LDA predicts that wurtzite CdS (space group P63mc) (+1.2% biaxial strain in the (11-20) plane) has an effective mass of electrons of 0.11 m_e. As measured, unstrained CdS (wurtzite, P63mc) has an electron mass of 0.21 m_e (300 K). HSE06@PBE gives Al5BN6 (space group R3) a theoretical energy gap of 5.78 eV. HSE06@PBE predicts that PbS2O5 (space group P2_1/c) (ε_biax = +1% in the (001) plane) has a theoretical energy gap of 4.99 eV. r²SCAN+D3(BJ)-ATM gives Zr4NbO10 (space group Immm) a ΔH_f of -3.48 eV/atom. PBEsol gives InScO3 (space group P63/mmc) a static k value of 16.2. PET-OMat-S (machine-learned potential) predicts that cubic spinel CuCr2O4 (ε_biax = -0.75% in the (111) plane) has a total energy per atom referenced to zero strain of 0.958 meV/atom and a mean biaxial stress (tension positive) of -1.657 GPa. PET-OMat-S (machine-learned potential) predicts that ordered PbGe0.25Sn0.75 (space group P2) has an atomic volume of 38.3 A^3/atom. PBEsol gives Al2O3 (space group R3m) a ΔH_f of -3.04 eV/atom. Measurements on Al2O3 (α, R-3c) find a formation enthalpy of -1675.7 kJ/mol. PBEsol gives LaCdGe (space group P-6m2) a ΔH_f of -0.57 eV/atom. PBEsol predicts that Pt3NiSi4 (space group Pm) (ε_biax = +1% in the (001) plane) has a cell length a of 5.516 Å, a unit-cell parameter b of 3.562 Å, a unit-cell edge length c of 5.819 Å, a volumetric mass density of 10.98 g/cm3, an average nearest-neighbor distance ⟨d_NN⟩ of 2.373 Å and a shortest bond length from Ni to its first coordination sphere of 2.344 Å. MACE-MPA-0 (machine-learned potential) gives Ag2AuSn (space group Pm) (remark: without LO-TO splitting) a highest optical phonon frequency at Γ of 127 cm⁻¹. MEAM (force field) gives dhcp Al (ε_biax = +1% in the (0001) plane) (remark: without LO-TO splitting) a highest optical phonon frequency at Γ of 310 cm⁻¹.